{"compound": "SiSeS", "space_group": "Ima2", "method": "PBE+D3(BJ)", "energy of mixing ΔE_mix (reference states: SiSe₂ and SiS₂, both in space group C2/c) [meV atom⁻¹]": 4.352}
{"compound": "ordered SiSe₁.₅S₀.₅", "space_group": "P1", "method": "PET-MAD-S 1.6+D3(BJ) (machine-learned potential)", "energy of mixing ΔE_mix (reference states: SiSe₂ and SiS₂, both in space group C2/c) [meV atom⁻¹]": 4.686}